Within r2SCANh, CdGaAlSiAs4 (I-4) is found to have a magnetic moment of 0.0 μB per atom.
Within DFT-HSE06, ZnHfTaN3 (R3m) is found to have a computed energy gap of 0.7 eV.
Cs2PaUO6 (Fm-3m) was studied in DFT-r2SCAN, where its volume equals 17 Å³ per atom.
The (2-1-11) surface of LiY6Al3Se14 (P3) was studied in r2SCAN+rVV10, where its E_surf equals 0.7 J m⁻².
Within DFT-PBEsol, niobium(IV) selenide (NbSe2) (P63/mmc) is found to have an elastic shear modulus of 30 GPa and a modulus of elasticity in tension of 74 GPa.
Within DFT-r2SCAN, LaCdPO (P4/nmm) is found to have a bulk modulus B of 73 GPa.
Within DFT-r2SCAN, KFe2As2 (I4/mmm) is found to have an elastic shear modulus of 23 GPa and a modulus of elasticity in tension of 57 GPa.
a PtSbAs(001) slab (Pca21) was studied in DFT-r2SCAN, where its E_surf equals 1.0 J m⁻².
SnGeO4 (Cmmm) (no spin) was studied in r2SCAN+U, where its elastic shear modulus equals 118 GPa and its modulus of elasticity in tension equals 302 GPa.
Ta7Rh6B8 (P6/m) was studied in DFT-r2SCAN, where its E_f equals -0.7 eV/atom.
AlGe2Si2As (P3m1) was studied in DFT-r2SCAN, where its volume equals 22 Å³ per atom.
Within DFT-r2SCAN, LiCdIn2 (P4/mmm) is found to have a volume of 22 Å³ per atom.
Within DFT-r2SCAN, Li3Y3W2O12 (Ia-3d) is found to have a computed energy gap of 3.8 eV.
Cs2CdSnSe4 (C2/c) was studied in DFT-HSE06, where its computed smallest direct band-gap energy E_g,dir equals 1.97 eV.
Within r2SCAN+rVV10, the (02-21) surface of LiGeN (R3m) (remark: may be polar) is found to have an E_surf of 1.1 J m⁻².
Within DFT-r2SCAN, K5AlO4 (Pbca) is found to have an elastic shear modulus of 19 GPa and a modulus of elasticity in tension of 48 GPa.
IrSiTe (Pbca) was studied in HSEsol, where its computed smallest direct band-gap energy E_g,dir equals 1.10 eV, its computed SOC-corrected band gap equals 0.99 eV, its volumetric mass density equals 10.43 g cm⁻³ and its decomposition energy (negative if stable) equals -70 meV per atom.
LiMg4Pd4GeSb3 (R3m) was studied in r2SCAN+rVV10, where its E_f equals -0.6 eV/atom.
Within r2SCAN+rVV10, CrSiS3 (P-1) is found to have a phonon mean free path at 50% cumulative lattice thermal conductivity at 300 K (BTE, r2SCAN) of 39.6 nm and a fractional four-phonon contribution to the inverse lifetime of heat-carrying phonons at 300 K from Boltzmann transport theory at the r2SCAN level of 16.3 %.
Within r2SCAN, from the optical spectrum, Li4NbO4 (P2/c) (wavelength: 633, thickness: 10) is found to have a Drude plasma frequency of 1.54 eV.
Within DFT-r2SCAN, barium metaantimonate (BaSb2O6) (P-31m) is found to have a computed energy gap of 3.8 eV.
Ru3Os6Ga3Al3GeSi8 (P-1) was studied in DFT-PBEsol, where its computed smallest direct band-gap energy E_g,dir equals 0.32 eV.
In4Sn3 (R-3m) was studied in DFT-r2SCAN, where its RMS Fermi velocity v_F,rms equals 12.35 10⁵ m/s, its ω_p (E ∥ a) equals 8.73 eV, its ħω_p,b equals 8.73 eV and its c-axis plasma frequency equals 7.64 eV.
calcium pyrotantalate (Ca2Ta2O7) (Imma) was studied in DFT-HSE06, where its computed smallest direct band-gap energy E_g,dir equals 5.11 eV, its volumetric mass density equals 6.45 g cm⁻³ and its decomposition energy (negative if stable) equals 16 meV per atom.